Simulation summary

HSE06 run on Si_C near the SiO2/4H-SiC heterointerface, model 3 with both polar faces, in 4H-SiC, 3.0 Å from interface 2 on the C face (000-1) facing SiO2, bonded to 4 Si (remark: one site in one model; this method missed its lab check) finished: transition level above valence band of 4H-SiC (+1/0) = 0.39 eV, transition level below conduction band of 4H-SiC (+1/0) = 2.74 eV, transition level above valence band of amorphous SiO2 (+1/0) = 3.07 eV, transition level below conduction band of amorphous SiO2 (+1/0) = 4.40 eV